{"compound": "In5AsSb4", "space_group": "I-4", "method": "HSE06", "calculated E_gap [eV]": 0.3}
{"compound": "tetragonal AgCaGa3", "space_group": "I-4m2", "method": "PBEsol", "B0 [GPa]": 67}